First-principles data

- Mg-La-Cd compound MgLaCd (Cmcm): PET-OMat-S (machine-learned potential) (remark: doubtful: the cell and its end members may not have kept one structure) energy of mixing from MgLa2 and MgCd2 in the I4/mmm structure -162.4 meV/atom